Calculated properties

O on C's site next to S on C's site in 4H-SiC in P63mc (4H polytype, charge +1, spin 1/2, on the hexagonal site of C and the hexagonal site of C, about C1 symmetry, nucleus: C with 4 Si at 1.88 to 1.89 Å, 4.73 Å from the atom with the most spin) was studied in PBEsol on HSE06 geometries (remark: probably depends on the cell's size; sensitive to the k-mesh; rough, as it's sensitive to the k-mesh), where its isotropic HFCC for ¹³C equals 34.7 MHz and its dipolar ¹³C hyperfine coupling constant T (A∥ = a_iso + 2T) equals 0.29 MHz.